Ag2Ti (space group P6/mmm) by BEEF-vdW (remark: without LO-TO splitting) => highest optical phonon frequency at Γ 177 cm-1
Al4Ga3InLa2 (space group Amm2) by SCAN => calculated band gap 0.00 eV